Computed values

| formula | symmetry | method | result |
|---|---|---|---|
| NpCeBr₆ | C2/m | r2SCAN+rVV10 | [101]-direction electron mass 3.9 mₑ; [10−1]-direction electron mass 32 mₑ |
| Rb2Pa2O5F2 | I4/mmm | DFT (r2SCAN) | electron effective mass in the ab plane 9.9 mₑ |
| Ac2PH2Cl | P-3m1 | DFT (r2SCAN) | electron effective mass in the ab plane 0.43 mₑ; electron effective mass along the c axis 0.42 mₑ |
| MnFe₃V₂P₆O₂₄ | P1 | r2SCAN+U | electron mass 2° off the [11−1] direction 8.1 mₑ; electron mass 3° off the [1−11] direction 10 mₑ |
| Sr2LaNbO6 | P21/c | DFT (r2SCAN) | electron effective mass along b 0.85 mₑ; electron effective mass m_e* at 7° from a 1.1 mₑ; effective electron mass at 7° to the ab-plane normal 1.5 mₑ |
| Al2SnSe4 | Cccm | r2SCAN+rVV10 | electron effective mass along b 0.41 mₑ; electron effective mass along the c axis 0.47 mₑ; effective mass of electrons along the crystallographic a axis 2.9 mₑ |
| Ag2HfTe3 | P21/m | r2SCAN+rVV10 | electron effective mass along b 0.19 mₑ; electron effective mass at 2° from the c axis 1.0 mₑ; electron eff. mass (2° off the (100) normal) 11 mₑ |
| La₂AtBr₅ | Pm | r2SCAN+rVV10 | electron mass 3° off the [101] direction 21 mₑ; electron mass 6° off the [10−1] direction 23 mₑ |